Calculated properties

crystal	symmetry	case	method	remark	result	observed
Si3Ge2Sn	Imm2, #44	ε = -2.4% along [100], all other strain components zero	LDA	-	energy relative to the unstrained cell 6.625 meV/atom; uniaxial stress, positive in tension -4.045 GPa	-
InAlN2	P3m1, #156	-	SevenNet-0 (machine-learned potential)	-	formation energy -0.58 eV/atom	-
AlN (aluminium nitride)	F-43m, #216	-	PBE	-	mean electronic relative permittivity 4.624; long-wavelength refractive index (mean over directions) 2.150; birefringence (extraordinary less ordinary index) 0.000	electronic permittivity = 4.2 (zinc blende); AlN (wurtzite, P63mc): refractive index = 2.15 (300 K, infrared)
LaAlPAs	P3m1, #156	constrained to the InAlPAs lattice	PBEsol	-	calculated band gap 0.00 eV	-
HgCd3S2Se2	P3m1, #156	(0001) biaxial strain, ε = +1%	PBEsol	-	volume 26.9 Å³/atom	-
TaWN2	P3m1, #156	constrained to the MoWN2 lattice	PBE	-	mean distance to the nearest neighbour 2.180 Å; mean distance from the Ta site to its 6 nearest neighbours 2.200 Å	-
La3AgSiS7	P63	-2.25% uniaxial strain along [0001], other dimensions held	PET-OMat-S (machine-learned potential)	-	energy relative to the unstrained cell 4.018 meV/atom; uniaxial stress, positive in tension -2.587 GPa	-
Ni4GeSi	P-6m2, #187	12 GPa	PBE	-	change in volume -5.447 %	-
Ca2SbTaO6	I4/m, #87	6 GPa	PBE	-	volume 13.4 Å³/atom	-
MgZnO2	Cm, #8	-	LDA	-	volume 11.5 Å³/atom	-
ZnSc2O4	Fd-3m	-	PBE	without LO-TO splitting	highest zone-center phonon 603 cm-1	-
MgZnF4	P-421m, #113	(001) biaxial strain, ε = +2%	SevenNet-0+D3(BJ) (machine-learned potential)	-	energy relative to the unstrained cell 4.174 meV/atom; mean in-plane stress, positive in tension 2.818 GPa	-